KCuMnCl6 in C2 was studied in r2SCAN+U+rVV10, where its magnitude of the Cu quadrupole coupling constant equals 81.6 MHz, its highest zero-field quadrupole resonance frequency of the Cu nuclei equals 40.8 MHz, its Mn-site Vzz equals -1.88 ×10²¹ V/m², its EFG asymmetry parameter η at the Mn site equals 0.24, its magnitude of the Mn quadrupole coupling constant equals 15.0 MHz and its highest zero-field quadrupole resonance frequency of the Mn nuclei equals 4.45 MHz.